| compound | symmetry | method | product of resistivity and electron mean free path along the least favourable axis [×10⁻¹⁶ Ω m²] |
|---|---|---|---|
| rhombohedral Li3Zn2 | R-3m, #166 | r²SCAN | 17.1 |
| Co3Ru | P-6m2 | r²SCAN | 35.3 |
| hexagonal Hf2PtAl3 | P63/mmc, #194 | r²SCAN | 33.8 |
| tetragonal CaCrC | P4/nmm, #129 | r2SCAN+rVV10 | 64.1 |